- Ba1 Ca2 Mg1 O8 Si2 [P-3]: DFT (LDA) (remark: doubtful) mh* (harmonic average over directions) 3.474 m0
- L12 YbTl3: r²SCAN+rVV10 atomic volume 26 Å3/atom
- Ir1 La1 Rh1 Sb2 [P4/nmm], neutral Sb vacancy (V(Sb)) (4-fold site), supercell of 30 atoms: SG4 DOS near EF (about ±0.4 eV) 0.686 states/eV per atom
- Al1 As1 Ga1 In1 P2 [C2]: SOGGA ΔEf -0.3 eV/atom
- TaMoO4 [I41md]: PET-OMat-S (machine-learned potential) (remark: doubtful: it relaxed to a cell whose proportions differ from the given one's by over 8%) VRH shear modulus G 84.06 GPa, modulus of elasticity (Hill average) 221.6 GPa, c11 427.9 GPa, c12 24.42 GPa, c13 140.8 GPa, c33 363.5 GPa
- Hf5Co4Pd [P4/mmm], (101) surface, 9.2 Å film: r²SCAN+rVV10 DOS near EF (about ±0.2 eV) 0.619 states/eV per atom, spin polarization ratio near the Fermi energy 37.70 %, maximum spin magnetic moment on a single atom 1.525 μB
- BeZn3Te4 [I-42m]: hybrid DFT (HSE06) calculated maximum bandgap in the neighbourhood of the Fermi energy 2.739 eV, calculated ε(lowest unoccupied) − ε(highest occupied) 2.739 eV
- Al5 Mo1 Ti2 [P4/mmm]: GAM DOS near EF (about ±0.4 eV) 0.743 states/eV per atom